Calculated properties

1. gas-phase dissociative electron attachment e⁻ + SnMe2F2 → SnMe2F⁻ + F: r2SCAN-D4//ωB97X-D3(BJ) (remark: not checked against measurements) 0 K thermochemical limit for the reaction 3.11 eV
2. the reaction Rh(cod)* + O* → Rh(cyclo[CH2CH2CHCHCH2CHCHCH])* + OH* on Rh(211), cod: 1,5-cyclooctadiene: RPBE//rev-vdW-DF2 (remark: this method puts whole depositions too far uphill) Δ$_r$E for separately adsorbed species -0.15 eV
3. bimolecular gas-phase exchange ScCl$_3$ + SiH$_2$I$_2$ → ScCl$_2$I + SiH$_2$ClI: r2SCAN-D4//ωB97X-D3(BJ) (remark: not checked against measurements) ΔH of reaction at 298 K -2.8 kJ/mol
4. [In(C$_2$F$_3$O$_2$)(H$_2$O)$_5$]²⁺ complex in water, octahedral, singlet, ligand bound by 1 carboxyl O; ligand, in any protonation state: trifluoroacetate: ωB97M-V/SMD//B3LYP-D4 with no outer waters IAO charge on In 1.73 e, intrinsic atomic orbital charge on the trifluoroacetate ligand -0.65 e, IAO group charge averaged over the water ligands 0.18 e, charge of the most positive hydrogen atom in the intrinsic atomic orbital basis 0.450 e
5. a-In-Zn-O (cation ratio In:Zn = 1:2), O atom (bonded to 1 In and 2 Zn; 2.89 Å from the defect) at interstitial H (charge -1; as H on metal; nearest metals Zn at 1.7 Å, Zn at 1.8 Å, In at 2.1 Å, Zn at 3.1 Å and Zn at 3.7 Å): HSE06 on r2SCAN geometries (remark: such values missed their lab check; a learned potential made the glass; usually not the lowest form at this charge) ¹⁷O QCC (C_Q) 2.68 MHz
6. Cu$_2$O(100) with 5.6 bridging OH/nm² (model of native copper oxide), reaction [C4H10O3P]* + Ru(tmm)(CO)3 → [C4H10O3P]Ru(tmm)(CO)2* + CO (Ru(tmm)(CO)3 = tricarbonyl(trimethylenemethane)ruthenium) at a full inhibitor layer of butylphosphonic acid (bound by BuPO3H2 + OH* → PC4H10O3* + H2O; 5.6 per nm²), less one molecule per cell,, supercell area of 1.43 nm²: optB88-vdW//r2SCAN+rVV10 (remark: not checked against measurements; from a constrained structure, not a true saddle; other bonds change too; the reference layer relaxed to a lower form) TS energy relative to separated reactants 3.86 eV, activation energy from the adsorbed state 4.68 eV
7. reaction C6H6* → cyclo[CCHCHCHCHCH]* + H* on Si-terminated C54-TiSi2(111): harmonic transition-state theory on rev-vdW-DF2 (remark: this method missed its lab check on barriers) log₁₀ of the forward rate constant k$_f$ (s⁻¹) at 200 °C 2.1, log₁₀ of the forward rate constant k$_f$ (s⁻¹) at 300 °C 3.8, log₁₀ of the forward rate constant k$_f$ (s⁻¹) at 400 °C 5.0, log10 of the reverse rate constant in s⁻¹ at 300 °C, per site at unit coverages 3.9, base-10 logarithm of the reactive sticking coefficient at 300 °C -7.5
8. scandium-doped wurtzite AlN (50% of cation sites), Al$_{24}$Sc$_{24}$N$_{48}$ SQS (one configuration), (0001) film strained biaxially by 0%, homogeneous +P to -P or reverse switching through the layered hexagonal structure: HSE06 on r2SCAN+rVV10 geometries computed energy gap (at the transition state) 2.03 eV
9. scission of a ring bond in cyclo[C(CHC)CCHCHCCH(O)]*, yielding CCHCHCC(CHC)CHO*, on Ru(10$\bar{1}$5): r2SCAN+rVV10//rev-vdW-DF2 (remark: the same calculation in rev-vdW-DF2 missed its lab check) activation barrier relative to the adsorbed reactant 1.21 eV
10. CoSn-type RhPb: r²SCAN (remark: the lattice has imaginary phonons at 295 K in one or more functionals) a-axis length 5.7052 Å, c lattice constant 4.4605 Å [observed: a = 5.678, c = 4.428 Å (CoSn type, X-ray diffraction)]
11. Si(100)-(2×1), with one OH and one H on each dimer, and every OH on the same side of the row, F atom (bonded to B; one of 3 alike) of intact adsorbed BF3, coverage 0.85 per nm²: PBEsol ΔSCF on r2SCAN+rVV10 geometries (remark: not checked against measurements) F 1s core-level shift with respect to B-bound F in gaseous BF$_3$ -4.39 eV
12. HCOOH/H(1 ML, fcc)/Co(0001), coverage 1.19 per nm², reacted: CH3O2 (with H from the surface, on Co): r2SCAN+rVV10 (remark: not checked against measurements; other products may be lower) reactive adsorption energy relative to the gas-phase molecule (negative = exothermic) -0.39 eV
13. V_O defect in amorphous Ga$_2$O$_3$, N = 180 atoms, sample 3: r²SCAN (remark: a learned potential made the glass; not checked against measurements; the RPA puts such levels lower in energy) (+2/0) charge transition level below the conduction band minimum, between the most stable site of each charge state 0.10 eV
14. gas-phase dissociation MoCpH → MoH + Cp: CCSD(T)//ωB97X-D3(BJ) (remark: not checked against measurements; some of this molecule's thresholds have a large triples correction; a ground state's spin is unsure) energy required to break the bond at T = 0 K 3.24 eV
15. low-density amorphous InGaZnO$_4$ (5.24 g/cm³), O atom (neighbours Ga at 1.89 Å (which has 4 O), In at 2.12 Å (3 O), In at 2.15 Å (5 O); 3.39 Å from the defect) at an O vacancy (charge 0; the missing O was bonded to 2 In and 2 Zn; nearest metals In at 1.5 Å, Zn at 2.3 Å, In at 2.3 Å, Zn at 3.3 Å and Ga at 3.4 Å), 1 eV broadening applied, energy calibrant: measured ZnO peak: r2SCAN with a full core hole (remark: not checked against measurements; a learned potential made the glass) absolute height of the 1st of 3 peaks in the oxygen K-edge absorption spectrum 0.80 Mb, oxygen K-edge photoabsorption cross section at peak 2 of 3 1.03 Mb, O K-edge absorption cross section at the 3rd of 3 peaks 0.45 Mb
16. gaseous IrBr4⁺, singlet, cation of: iridium tetrabromide: ωB97M-V//ωB97X-D3(BJ) electronic energy difference (triplet minus singlet) 0.48 eV